Calculated properties

Hf3ZrSe8 in P2/m, Bi replacing Se (Bi_Se) (site 3 of 4), 1-in-16 replacement by PBE+D3(BJ) => calculated electronic gap between occupied and empty levels 0.000 eV
CuAl3 in C2/m, Sn replacing Al (Sn_Al) (next to 8 Al and 4 Cu), 1-in-27 replacement by RPBE => density of states within about 0.4 eV of the Fermi energy 0.340 states/eV per atom
lithium gallium ditelluride(11-20) surface in R3m, slab thickness = 19.8 Å by DFT (PBE) => CBM depth below vacuum 4.8 eV
In2Ga2SbP3 in R3m by PET-MAD-S 1.6 (machine-learned potential) => bulk modulus B_0 61 GPa
MoWSe4 in P-6m2, neutral antisite W on the Mo sublattice (W_Mo), 24-atom supercell, elemental reference states by rev-vdW-DF2 => ΔE_f 0.4 eV
Zr2GeSi3O12 in P2 by DFT (r2SCAN) => m_h* (harmonic average over directions) 2.718 m_0, highest zone-center phonon frequency of the computed cell 1122 cm⁻¹
CuSnO2 in P4mm, two-dimensional (2D) nanosheet, number of layers: 2 by rev-vdW-DF2 (remark: doubtful) => work function 5.3 eV
Ga3P2As in I-4m2 by GLLB-SC => calculated energy band gap 2.3 eV
Nb2Mo3(100) surface in C2/m, slab thickness = 13.0 Å by r2SCAN+rVV10 => density of states within about 0.2 eV of the Fermi energy 0.712 states/eV per atom
cobalt metal, thin film exposing the (111) face, ~8 Å thick, outermost Co replaced by Ru by DFT (PBE) => density of states within about 0.2 eV of the Fermi energy 1.675 states/eV per atom, spin polarisation near the Fermi level -12.52 %, maximum site-projected spin moment 1.478 μ_B
GaAlAs2 in P3m1, Be substituting for Al (site 3 of 3), 1 in 12 by PET-OMat-S+D3(BJ) (machine-learned potential) => ΔE_sub 0.7 eV
InGaAl2N4 in P-42m, neutral antisite In on the Al sublattice (In_Al), 32-atom simulation cell by hybrid DFT (HSE06) => calculated width of the largest electronic gap close to E_F 2.896 eV
AlSb in F-43m, neutral Sb vacancy, 54-atom cell by PBE+D4 (remark: doubtful: the moment doesn't fit the electron count, so bands are partly filled on this k-mesh) => calculated electronic gap between occupied and empty levels 0.000 eV
Na3ClI2(11-20) surface in P-3m1, slab thickness = 6.6 Å by PET-MAD-S 1.6 (machine-learned potential) => surface energy 0.3 J/m2
Nb2W2MoS10 in Cm by r2SCAN+D3(BJ) => average spacing between adjacent layers 6.029 Å
Al3PAs2(11-20) surface in P3m1, slab thickness = 8.0 Å by PBE0@PBE => E_vac − E_VBM 6.3 eV